LAK on r2SCAN geometries run on a-InGaZnO4 obtained at a quenching rate of 3 K ps⁻¹, O atom (bonded to 2 In, 1 Ga and 1 Zn; 3.21 Å from the defect) at an O vacancy (charge 0; the missing O was bonded to 2 In, 1 Ga and 1 Zn; nearest metals Zn at 1.5 Å, In at 1.9 Å, Ga at 2.1 Å, In at 3.0 Å and Ga at 3.6 Å) (remark: such values missed their lab check; a learned potential made the glass; includes a lasting rearrangement of the glass) finished: ¹⁷O quadrupolar coupling constant C_Q = 3.62 MHz